Simulation summary

ZnEt2 adsorbed on fluorinated α-Al2O3(0001), with 15.3 bridging F per nm², molecular adsorbate, areal density 0.73 nm⁻²; r²SCAN+rVV10; shortest nonbonded distance from adsorbate Zn to surface F: 3.34 Å